{"compound": "alpha-germanium", "system": "substitutional Cu (Cu_Ge), at the measured lattice, charge 0, spin 1/2, about Cs symmetry, nucleus: Cu with 4 Ge at 2.30 to 2.38 Å, part of the defect and with the most spin", "method": "DD-PBE0 on HSE06 geometries", "remark": "not checked against measurements; probably depends on the cell's size; sensitive to the k-mesh; rough, as it's sensitive to the k-mesh", "⁶³Cu quadrupole coupling constant CQ [MHz]": 33.2}